Computed values

When intermetallic MnAu4Mg3 [#139] is calculated with MACE-MPA-0 (machine-learned potential), the K_0 is 85 GPa.

When ordered Zr0.5Hf0.5SeTe [#10] (-1.5% [100] uniaxial strain) is calculated with r2SCAN+rVV10, the energy difference ΔE with respect to the unstrained lattice is 0.669 meV per atom and the longitudinal stress in uniaxial tension (+) or compression (−) is -0.530 GPa.